First-principles data

Task: estimate the PET-MAD-S 1.6 (machine-learned potential) result for a neutral missing strontium atom in SrRhGeSi2 (space group I4mm, #107) (25-atom cell, from the pure elements).
Answer: formation energy 3.61 eV

Task: estimate the DFT-r2SCAN result for a neutral missing indium atom in indium aluminum antimonide (In2Al5Sb7) (space group I-4m2, #119) (28-atom cell, from the pure elements).
Answer: formation energy 2.99 eV

Task: estimate the r2SCAN+SOC result for a neutral arsenic-on-scandium antisite (next to 4 As and 2 Se) in Sc2AsSe (space group P4/mmm, #123) (32-atom cell, from the pure elements).
Answer: formation energy 5.08 eV

Q: What does DFT-r2SCAN give for a neutral mercury-on-zinc antisite (site 2 of 2) in cadmium mercury zinc sulfide (Cd2HgZn2S5) (space group Cm, #8) (30-atom cell, from the pure elements)?
A: The formation energy is 1.54 eV.

Q: What does DFT-r2SCAN give for a neutral zirconium-on-hafnium antisite in hafnium zirconium nitride (Hf3ZrN) (space group Pm-3m, #221) (35-atom cell, from the pure elements)?
A: The formation energy is -0.06 eV.

Q: What does DFT-r2SCAN give for a neutral missing zinc atom in Zr-Zn-In compound Zr3ZnIn2 (space group P4/mmm, #123) (24-atom cell, from the pure elements)?
A: The formation energy is 2.13 eV.

Task: estimate the DFT-PBEsol result for a neutral Y-on-Mg antisite in MgY2S4 (space group Cmc21) (28-atom cell, from the pure elements).
Answer: formation energy -1.45 eV

Task: estimate the DFT-HSE06 result for a neutral Al interstitial in Ga7AlAs7Sb (space group R3m) (48-atom cell, from the pure elements) (remark: doubtful: it includes the strain energy of another functional's geometry).
Answer: formation energy 2.59 eV

Q: What does DFT-r2SCAN give for a neutral missing antimony atom in PdSbF6 (space group Fm-3m, #225) (32-atom cell, from the pure elements) (remark: doubtful)?
A: The formation energy is 6.96 eV.

Q: What does DFT-PBEsol give for a neutral gold-on-phosphorus antisite in barium platinum gold phosphide (Ba6PtAu2P) (space group R3, #146) (40-atom cell, from the pure elements)?
A: The formation energy is 0.47 eV.

Task: estimate the MACE-MPA-0 (machine-learned potential) result for the neutral indium self-interstitial in Ti-Au-In compound Ti3Au2In (space group P4/mmm, #123) (24-atom cell, from the pure elements).
Answer: formation energy 3.69 eV

Q: What does DFT (LDA) give for a neutral bismuth-on-silver antisite in Cs4Ag2PBi (space group Amm2, #38) (32-atom cell, from the pure elements) (remark: doubtful: it includes the strain energy of another functional's geometry)?
A: The formation energy is 0.19 eV.